{"formula": "Ti5Cr2N7", "sg": "C2/m", "case": "ordered, space group C2/m, 38% unlike pairs", "xc": "SevenNet-0 (machine-learned potential)", "isotropic shear modulus μ (Hill approximation) [GPa]": 84.12, "VRH Young's modulus [GPa]": 225.6, "ν_H": 0.341, "speed of sound (longitudinal, polycrystalline) [km s⁻¹]": 7.915, "transverse wave speed c_T in a polycrystalline solid [km s⁻¹]": 3.889, "Debye characteristic temperature from elastic data [K]": 615.8}
{"formula": "In4AuSb5", "sg": "R3m", "xc": "PET-OMat-S (machine-learned potential)", "isotropic shear modulus μ (Hill approximation) [GPa]": 9.26, "VRH Young's modulus [GPa]": 25.79, "single-crystal elastic constant C11 [GPa]": 59.56, "single-crystal elastic constant C12 [GPa]": 31.83, "single-crystal elastic constant C13 [GPa]": 29.80, "single-crystal elastic constant C33 [GPa]": 59.65}